Computed values

| Formula | Space group | observed | Method | Remark | net magnetization [μB/atom] |
|---|---|---|---|---|---|
| BiFeO3 | R3c | BiFeO3 (perovskite): saturation moment per atom = 0.01 μB (in a saturating field, 5 K, weak ferromagnetism of canted antiferromagnet, epitaxial film, SQUID magnetometry) | rSCAN | not the ground state | 0.93 |